First-principles data

## wurtzite aluminium nitride in No. 186, substitutional Be impurity at the Al site, charge -1, atom: Al with 4 N at 1.86 to 1.93 Å, 3.0 Å from the defect
r2SCAN results
ground-state Bader charge of Al: 2.40 e
Al Bader charge variation ΔQ with respect to the perfect lattice: 0.00 e

## (0001)-oriented α-Al<sub>2</sub>O<sub>3</sub> with its surface hydroxylated to 15.3 bridging OH per nm², Al atom (in C4H10AlO4; bonded to 2 O, and to 3 O of the surface) of the adsorbed product of the step O-AlMe(OiPr)* + O3 → O-Al(OiPr)(OOOMe)* (earlier: AlMe2(OiPr) monomer binds at O-H and loses Me as CH4), coverage 0.73 per nm²
r2SCAN on r2SCAN+rVV10 geometries results
remark: the product may have lower forms
ground-state Bader charge of Al: 2.49 e
Bader charge on core-ionised Al, counting the hole's positive charge: 2.93 e
increase in the adsorbate's Bader electron population with the core hole (an overestimate of the charge transfer): 0.30

## bare Al(111), surface Al atom (bonded to 7 Al, and to O of the adsorbate; 0.3 Å above the adsorbate-free surface's top heavy atom) beside intact adsorbed RuO4, coverage 0.91 per nm²
r2SCAN on r2SCAN+rVV10 geometries results
remark: at best metastable, as a reacted form is lower
ground-state Bader charge of Al: 0.87 e
Bader charge on core-ionised Al, counting the hole's positive charge: -0.31 e